Calculated properties

Li2CdGeSe2Te2 (Fmm2), -1% biaxial strain in the (010) plane / PET-OMat-S+D3(BJ) (machine-learned potential) (remark: without LO-TO splitting) / highest optical phonon frequency at Γ: 425 cm⁻¹
rutile SnO2 (P42/mnm), -3.6% biaxial strain in the (100) plane / PET-OMat-S+D3(BJ) (machine-learned potential) (remark: without LO-TO splitting) / highest optical phonon frequency at Γ: 743 cm⁻¹ [lab value: unstrained SnO2 (rutile, P42/mnm): highest zone-centre phonon 782 cm⁻¹ (single crystal, B2g)]
monoclinic Cs2SrMg2S4 (No. 12), -0.8% equibiaxial strain in (001) / r2SCAN (remark: without LO-TO splitting) / highest optical phonon frequency at Γ: 395 cm⁻¹
tetragonal Sc3Cu2 (No. 139), pressure: 4 GPa / r2SCAN (remark: without LO-TO splitting) / highest optical phonon frequency at Γ: 240 cm⁻¹